r2SCAN with semicore states run on low-density amorphous structure of InGaZnO4 at 5.53 grams per cubic centimetre, Zn atom (bonded to 4 O at 1.91 to 2.20 Å), defect-free, quenched sample 4 (remark: such values missed their lab check; a learned potential made the glass) finished: quadrupole coupling C_Q of ⁶⁷Zn = -39.1 MHz